At the r2SCAN+rVV10 shifted to the HSE06 gap level, Na$_2$LaBiTe$_4$ (space group P2/m) shows a calculated onset above band gap of 0.40 eV, an onset of direct absorption at 10 per μm of 2.53 eV, a direct absorption at 589 nm of 0.19 per μm and an efficiency of an ideal solar cell 0.5 μm thick by direct absorption of 15.0 %.
At the r2SCAN+rVV10 shifted to the HSE06 gap level, Cs3Ge2Br3Cl4 (space group Imm2) shows a calculated onset above band gap of 0.00 eV and an onset of direct absorption at 10 per μm of 2.45 eV.